Calculated properties

Crystal  Case  Method  Remark  Cell parameter a [angstrom]  c-axis lattice constant [angstrom]
Cd-doped layered hexagonal ZnO (8.33% of cation sites, layers held flat)  clamped to the wurtzite phase's (0001) plane at +1% biaxial strain, one quasi-random Zn44Cd4O48 cell  r²SCAN  not checked against measurements  3.300  4.836